First-principles data

We ran r2SCAN on Ta3C2 in R-3m and found that its rigidity modulus is 178 GPa and its elastic modulus (E) is 444 GPa.
We ran r2SCAN on Ti2SnO in P6_3/mmc and found that its rigidity modulus is 53 GPa and its elastic modulus (E) is 142 GPa.
When Nb2IrB2 in Cmmm is calculated with PBEsol, the rigidity modulus is 161 GPa and the elastic modulus (E) is 409 GPa.
When InGaTeO6 in P321 is calculated with r2SCAN+rVV10, the rigidity modulus is 78 GPa and the elastic modulus (E) is 206 GPa.
We ran PBEsol on YTi2Rh2 in I4/mmm and found that its rigidity modulus is 45 GPa and its elastic modulus (E) is 123 GPa.
We ran r2SCAN on NaSi2N3 in P31 and found that its rigidity modulus is 123 GPa and its elastic modulus (E) is 306 GPa.
We ran r2SCAN on ordered Ba0.75Sr0.25O in Pm-3m and found that its rigidity modulus is 41 GPa and its elastic modulus (E) is 105 GPa.
We ran r2SCAN on PbGeO4 in Pbcn and found that its rigidity modulus is 84 GPa and its elastic modulus (E) is 217 GPa.
We ran r2SCAN on DyNiAl2 in Cmcm and found that its rigidity modulus is 64 GPa and its elastic modulus (E) is 158 GPa.
When BeGeAs2 in I-42d is calculated with r2SCAN, the rigidity modulus is 58 GPa and the elastic modulus (E) is 140 GPa.
We ran r2SCAN on fcc La in Fm-3m and found that its rigidity modulus is 11 GPa and its elastic modulus (E) is 28 GPa. Experimentally, La (P63/mmc) has a Young's modulus of 38.4 GPa (low reliability). Experimentally, La (α, dhcp, P63/mmc) has a shear modulus of 14.3 GPa.
We ran r2SCAN on Ti3NbC3H in R3m and found that its rigidity modulus is 159 GPa and its elastic modulus (E) is 386 GPa.
When BiScHf2O8 in P2 is calculated with r2SCAN, the rigidity modulus is 74 GPa and the elastic modulus (E) is 193 GPa.
When ZnGa2GeP4 in I-4 is calculated with r2SCAN, the rigidity modulus is 57 GPa and the elastic modulus (E) is 139 GPa.
When corundum-type In2O3 is calculated with r2SCAN, the rigidity modulus is 68 GPa and the elastic modulus (E) is 182 GPa. When In2O3 (phase not stated) is measured, the Young's modulus is 160.03 GPa (film, 298 K, crystallised by plasma bombardment at -800 V bias, on glass, 30 nm indentation depth, nanoindentation).
We ran r2SCAN on Pd4InSn in Pmc21 and found that its rigidity modulus is 42 GPa and its elastic modulus (E) is 116 GPa.